Calculated properties

Calculations on the (11-20) facet of BaRhBiO6 (P312, trigonal) (10.8 Å thin film) with DFT-PBEsol yield a mean distance to the nearest neighbour of 1.991 Å, a distance between the film's outermost nuclei of 10.65 Å and a shortest distance between two atoms of 1.708 Å.
Calculations on a Fe(Si)^0 center in ZrFe10Si2 (C2/m, monoclinic) (26-atom supercell, referenced to the pure elements) with r2SCAN+rVV10 (remark: doubtful: it includes the strain energy of another functional's geometry) yield a formation energy of 1.48 eV.
Calculations on YPdBC (P4/nmm, tetragonal) with BEEF-vdW (remark: doubtful: it includes the strain energy of another functional's geometry) yield a formation energy of -0.55 eV/atom.
With PBEsol+DMFT, we obtain for Mn2VSi (F-43m, cubic) a largest lasting moment of a d shell in the paramagnet of 1.606 μB, a largest instantaneous moment of a d shell of 2.384 μB and a mass enhancement of the quasiparticles of 2.840.